Computed values

Task: estimate the r²SCAN+rVV10 result for the band of the antisymmetric B-H stretch of BH2 bonded to two Si (one mode per cell) at the reacting site after the step BH3(g) + H* → BH2* + H2(g) (at a surface Si atom) on hydrogen-covered 2×1 silicon (001) surface (2.4 nm² cell) (remark: not checked against measurements; this method's intensities are noisy on Si and Ge, and weak ones by twofold or more; the product may have lower forms).
Answer: IR intensity per cell from the dynamic dipole normal to the surface 0.0 km/mol

Q: What does harmonic transition-state theory on RPBE//rev-vdW-DF2 give for the TaN(10-11) surface reaction CH4* → CH3* + H* (ε phase, N-terminated slab)?
A: The log10 of the forward rate coefficient in s⁻¹ at 200 °C is 9.2, the log10 of the forward rate coefficient in s⁻¹ at 300 °C is 9.7, the log10 of the forward rate coefficient in s⁻¹ at 400 °C is 10.1, the log10 kb (s⁻¹ per site, unit coverages) at 300 °C is 3.1 and the log10 of the reaction probability per incident gas molecule at 300 °C is -4.7.

Q: What does r²SCAN with spin–orbit coupling give for In4La3Ge in I4/mcm (r2SCAN structure)?
A: The a-axis ρ₀λ figure of merit in the constant-mean-free-path approximation is 32.6 ×10⁻¹⁶ Ω m², the ρ₀λ product along c (constant mean free path approximation) is 29.8 ×10⁻¹⁶ Ω m² and the ρλ (constant λ, from direction-averaged σ) is 31.6 ×10⁻¹⁶ Ω m².

Task: estimate the scalar-relativistic MP2 result for a free pair of neutral chlorine and xenon atoms (lowest electronic state found, relative to the separate atoms) (remark: not checked against measurements).
Answer: pair potential V(r) at r = 0.4 Å 2998.6 eV, pair potential V(r) at r = 0.45 Å 2186.7 eV, pair potential V(r) at r = 0.5 Å 1645.9 eV, pair potential V(r) at r = 0.6 Å 975.1 eV, pair potential V(r) at r = 0.7 Å 590.4 eV and pair potential V(r) at r = 0.8 Å 379.8 eV

Q: What does vdW-DF2 give for acetic acid adsorbed on bare Co(0001) (coverage 1.19 per nm², intact)?
A: The shortest bond length between an O atom of the adsorbate and an Co atom of the surface is 2.16 Å.

Task: estimate the r²SCAN ΔSCF on r²SCAN+rVV10 geometries result for a Si atom (bonded to 4 Cl) of intact adsorbed SiCl4 on RuAl(110) (clean surface) (coverage 1.00 per nm²) (remark: not checked against measurements; at best metastable, as a reacted form is lower).
Answer: Si 2p3/2 chemical shift from silicon bonded to 4 Cl in the free SiCl4 molecule, vacuum-referenced by adding the adsorbate-free surface's work function -1.98 eV, initial-state component of the Si 2p3/2 XPS chemical shift with respect to Si coordinated by 4 Cl in gaseous SiCl4, after addition of the adsorbate-free substrate's work function 0.83 eV and screening contribution ΔE_scr to the Si 2p3/2 XPS shift from Si with 4 Cl nearest neighbours in SiCl4 vapour, after adding the surface's pre-adsorption work function -2.81 eV

Task: estimate the r²SCAN on r²SCAN+rVV10 geometries result for a C atom (in C3H9Si; bonded to 3 H and Si, and to W of the surface; one of 2 alike) of reacted SiMe3Cl (split into C3H9Si (on W) and Cl (on W)) on clean W(110) surface (coverage 0.88 per nm²) (remark: other products may be lower).
Answer: Bader effective charge of carbon in the ground state -0.80 e, atoms-in-molecules (AIM) charge on C with the core vacancy present and its charge counted -1.41 e and ΔN_Bader of the adsorbate (core-hole state minus ground state, overestimates charge transfer) 0.59

Q: What does DD-RSH-CAM give for B on Al's site in α-AlF3 in R-3c?
A: The E_ZPL (electron capture, initial charge +1) is 10.33 eV, the Franck–Condon shift for electron capture at charge +1 is 2.65 eV, the mean phonon energy of the q → q − 1 electron-capture transition with q = +1 is 66 meV, the lower bound on the electron–phonon coupling strength (Huang–Rhys S) for electron capture at defect charge +1 is 39.9, the classical barrier height Eb for radiationless electron capture at defect charge +1 is 5.57 eV and the emission peak energy for radiative electron capture in charge state +1 is 7.68 eV.

Q: What does r2SCAN meta-GGA give for an In atom (bonded to 6 O at 2.07 to 2.60 Å) in amorphous InGaO_x (In/Ga = 3/1) (defect-free, quenched sample 3) (remark: such values missed their lab check, which had only other elements; a learned potential made the glass)?
A: The QCC C_Q for In-115 is 233 MHz and the η (EFG) is 0.41.

Q: What does r²SCAN+rVV10 give for a C atom (bonded to 3 H and N; one of 8 alike) of intact adsorbed Ti(NMe2)4 on bare amorphous InGaZnO4 (coverage 0.86 per nm²) (remark: one small patch, and a learned potential made the glass; at best metastable, as a reacted form is lower)?
A: The d_min(C–H) is 1.09 Å, the longest C–H bond length is 1.10 Å, the d(C–N) is 1.47 Å and the height above the topmost non-hydrogen atom of the adsorbate-free surface is 0.4 Å.

Task: estimate the r2SCAN meta-GGA result for a Ga atom (bonded to 4 O; to 5 O without the defect; 2.34 Å from the defect) at an O vacancy holding one H (charge +1; as H on metal; the missing O was bonded to 1 In and 3 Ga; nearest metals Ga at 1.6 Å, Ga at 2.3 Å, In at 2.4 Å, Ga at 2.5 Å and Ga at 3.1 Å) in amorphous InGaZnO_x (In/Ga/Zn molar ratio 1/3/2) (remark: such values missed their lab check; a learned potential made the glass).
Answer: C_Q(⁷¹Ga) -13.6 MHz and η (EFG) 0.89

Task: estimate the r²SCAN+rVV10//rev-vdW-DF2 result for CHCHCHCHCHO(a) → CHCHCHCCHO(a) + H(a) on the Ir(111) facet (remark: not checked against measurements).
Answer: ΔE of reaction with adsorbates at infinite separation -0.26 eV

Task: estimate the HSE06 hybrid DFT result for a C interstitial defect (C(i)) in wurtzite aluminium nitride (net spin 1 μB at charge -1 and 0 μB at charge -2, in a metastable form at charge -2).
Answer: (-/2-) double acceptor level above the valence band 4.62 eV and (-/2-) double acceptor level below the conduction band 0.97 eV

Task: estimate the LAK on r²SCAN geometries result for an In atom (bonded to 6 O; 2.59 Å from the defect) at an O vacancy holding two H (charge +2; as one H on metal and a hydroxyl; the missing O was bonded to 1 In, 1 Ga and 1 Zn; nearest metals Zn at 1.7 Å, Ga at 2.0 Å, In at 2.8 Å, Zn at 3.3 Å and Zn at 3.3 Å) in amorphous In-Ga-Zn oxide (In:Ga:Zn = 5:1:6) (remark: such values missed their lab check, which had only other elements; a learned potential made the glass).
Answer: QCC C_Q for In-115 -89 MHz

Task: estimate the r²SCAN+rVV10 result for a Cu interstitial defect (Cu(i)) in rhombohedral germanium(II) telluride.
Answer: net atomic charge of Cu from Bader analysis, defect charge state +1 0.14 e

Q: What does r2SCAN meta-GGA give for polar orthorhombic (Pca21) ZrO2 with La on 6.25% of the cation sites and compensating vacancies on 1.56% of the O sites ((001) film at 0% biaxial strain, one quasi-random Zr30La2O63 cell, single domain, axis 1 the long one and 3 along the polarization as counted from fluorite) (remark: not checked against measurements)?
A: The piezoelectric stress constant e33 is -1.48 C/m², the piezoelectric stress constant e31 is -1.91 C/m², the piezoelectric stress constant e32 is -1.89 C/m², the piezoelectric stress constant e15 is -0.38 C/m² and the piezoelectric stress constant e24 is 0.67 C/m².